Simulation summary

Sn₄ZnMn₃La₂ (space group P4̄m2) was studied in WC (remark: not the ground state), where its density of states within about 0.2 eV of the Fermi level equals 0.639 states/eV per atom, its spin polarisation near the Fermi level equals -47.41 % and its largest spin moment on one atom equals 3.696 μB.

Within PBEsol+D3(BJ), Au₃SrBa (space group Amm2) (at 2 GPa) is found to have a density of states within about 0.2 eV of the Fermi level of 0.443 states/eV per atom.

Within DFT-PBEsol, GdMnSi (space group P4/nmm) (+0.5% biaxial strain in the (100) plane) is found to have a density of states within about 0.2 eV of the Fermi level of 0.653 states/eV per atom, a spin polarisation near the Fermi level of -2.19 %, a largest spin moment on one atom of 6.907 μB, an energy relative to the unstrained cell of 0.264 meV/atom and a mean in-plane stress, positive in tension of 0.591 GPa.

Within HSE12s, Al₆CuPtRh (space group P4mm) is found to have a density of states within about 0.2 eV of the Fermi level of 0.340 states/eV per atom.

Within DFT-r2SCAN, Rh₅HfY₄ (space group P4/mmm) is found to have a density of states within about 0.2 eV of the Fermi level of 0.466 states/eV per atom.

Within DFT-PBEsol, Co₂O (space group P3̄1m) is found to have a density of states within about 0.2 eV of the Fermi level of 1.028 states/eV per atom, a spin polarisation near the Fermi level of -83.99 % and a largest spin moment on one atom of 1.960 μB.

Within DFT-r2SCAN, VSi2 (space group Fm-3m) is found to have a density of states within about 0.2 eV of the Fermi level of 0.774 states/eV per atom, a mean Fermi velocity of 4.880 10⁵ m/s, a spin polarisation near the Fermi level of 48.51 %, a largest spin moment on one atom of 2.035 μB and an energy relative to the P6422 structure of 680.9 meV/atom.

Within DFT-PBEsol, Cu₄Ru₂NbTa (space group Pmm2) (-1% uniaxial strain along [001]) is found to have a density of states within about 0.2 eV of the Fermi level of 0.662 states/eV per atom, an energy relative to the unstrained cell of 0.490 meV/atom and a uniaxial stress, positive in tension of -1.262 GPa.

Rh₂PuSi₂ (space group I4/mmm) (+1% biaxial strain in the (100) plane) was studied in DFT-r2SCAN (remark: not the ground state), where its density of states within about 0.2 eV of the Fermi level equals 0.721 states/eV per atom, its spin polarisation near the Fermi level equals 46.59 %, its largest spin moment on one atom equals 5.110 μB, its energy relative to the unstrained cell equals -1.153 meV/atom and its mean in-plane stress, positive in tension equals 1.693 GPa.

Ni₃PtCo₂ (space group P3m1) was studied in PBEsol+SOC, where its density of states within about 0.2 eV of the Fermi level equals 1.256 states/eV per atom, its largest spin moment on one atom equals 1.762 μB and its largest orbital moment on one atom, in size equals 0.087 μB.

Within DFT-PBEsol, Cu₃Mo₄ (space group Fmmm) (+3.6% uniaxial strain along [001]) is found to have a density of states within about 0.2 eV of the Fermi level of 0.635 states/eV per atom, an energy relative to the unstrained cell of 7.176 meV/atom and a uniaxial stress, positive in tension of 4.528 GPa.

CrTiHf₄ (space group Amm2) was studied in r2SCAN+rVV10, where its density of states within about 0.2 eV of the Fermi level equals 1.171 states/eV per atom.

Hg₄SSe₂Te (space group P2/m) (on the lattice of Pb4SSe2Te) was studied in DFT-PBEsol, where its density of states within about 0.2 eV of the Fermi level equals 0.689 states/eV per atom.

NiPt₆Fe (space group P4/mmm) (-2% biaxial strain in the (001) plane) was studied in DFT-PBEsol, where its density of states within about 0.2 eV of the Fermi level equals 1.127 states/eV per atom, its largest spin moment on one atom equals 3.093 μB, its energy relative to the unstrained cell equals 13.17 meV/atom and its mean in-plane stress, positive in tension equals -7.720 GPa.

Within DFT-HSE06, Sn₂InNi₄Sb (space group Pmm2) (on the lattice of Au4InSn2Sb) (remark: doubtful: a control may not isolate what it is meant to, or may not be quite as described) is found to have a density of states within about 0.2 eV of the Fermi level of 0.519 states/eV per atom.

Ni₆CrSb (space group P4/mmm) (+1.6% uniaxial strain along [110], other dimensions held) was studied in DFT-PBEsol, where its density of states within about 0.2 eV of the Fermi level equals 1.038 states/eV per atom, its spin polarisation near the Fermi level equals 52.56 %, its largest spin moment on one atom equals 2.001 μB, its energy relative to the unstrained cell equals 2.990 meV/atom and its uniaxial stress, positive in tension equals 4.977 GPa.

Within DFT-r2SCAN, In₄Ag₅ (space group I4/mmm) is found to have a density of states within about 0.2 eV of the Fermi level of 0.330 states/eV per atom.

Ti₂PdFe (space group P4/mmm) was studied in rMS-RPBEl, where its density of states within about 0.2 eV of the Fermi level equals 0.883 states/eV per atom, its mean Fermi velocity equals 3.986 10⁵ m/s, its spin polarisation near the Fermi level equals 0.35 % and its largest spin moment on one atom equals 1.470 μB.

Ba2AlO4 (space group I4/mmm) was studied in r2SCAN+D4, where its density of states within about 0.2 eV of the Fermi level equals 1.034 states/eV per atom.

VTiGe (space group P6̄2m) (on the lattice of TiCoGe) was studied in TM, where its density of states within about 0.2 eV of the Fermi level equals 1.032 states/eV per atom.

Within DFT-PBEsol, Ga₇Pt₂Sc (space group I4/mmm) (-1.2% biaxial strain in the (110) plane) is found to have a density of states within about 0.2 eV of the Fermi level of 0.276 states/eV per atom and a mean in-plane stress, positive in tension of -1.734 GPa.

OsCdBr₆ (space group R3̄) was studied in DFT-PBEsol (remark: doubtful: the cells may be in different spin or electronic states, so their differences needn't come from the stated change), where its density of states within about 0.2 eV of the Fermi level equals 0.821 states/eV per atom.

Within DFT-HSE06, Ga₅NiU (space group P4/mmm) (remark: not the ground state; doubtful: the cells may be in different spin or electronic states, so their differences needn't come from the stated change) is found to have a density of states within about 0.2 eV of the Fermi level of 0.279 states/eV per atom.

Within DFT-PBEsol, Al₂Ru₂Co (space group Imm2) is found to have a density of states within about 0.2 eV of the Fermi level of 0.707 states/eV per atom.

Within optB86b-vdW, Cu₇Ti (space group Fm3̄m) is found to have a density of states within about 0.2 eV of the Fermi level of 0.734 states/eV per atom, a spin polarisation near the Fermi level of 53.21 % and a largest spin moment on one atom of 0.494 μB.

MnAl2 (space group P4/mmm) (on the lattice of MnGa2) was studied in WC, where its density of states within about 0.2 eV of the Fermi level equals 0.602 states/eV per atom, its mean Fermi velocity equals 3.554 10⁵ m/s, its spin polarisation near the Fermi level equals 3.65 % and its largest spin moment on one atom equals 1.417 μB.

BaCo2Si (space group Pmmn) was studied in WC, where its density of states within about 0.2 eV of the Fermi level equals 1.042 states/eV per atom, its spin polarisation near the Fermi level equals -36.98 % and its largest spin moment on one atom equals 1.199 μB.

Within DFT-PBEsol, Ga₂B₃As₃Sb₂ (space group Imm2) (on the lattice of Al2B3As3Sb2) is found to have a density of states within about 0.2 eV of the Fermi level of 0.185 states/eV per atom.

Within DFT-PBEsol, VNbZrN₃ (space group Imm2) is found to have a density of states within about 0.2 eV of the Fermi level of 0.535 states/eV per atom, a spin polarisation near the Fermi level of 19.75 % and a largest spin moment on one atom of 0.710 μB.

Cr₂VTa₅ (space group I4/mmm) (+3% biaxial strain in the (110) plane) was studied in r2SCAN+rVV10+SOC, where its density of states within about 0.2 eV of the Fermi level equals 1.191 states/eV per atom.

Ag₃Nb₅ (space group Cmm2) was studied in DFT-HSE06, where its density of states within about 0.2 eV of the Fermi level equals 0.675 states/eV per atom.

WTa₃S₆ (space group R3) (+1.6% uniaxial strain along [11-20]) was studied in MS-PBEl, where its density of states within about 0.2 eV of the Fermi level equals 0.516 states/eV per atom.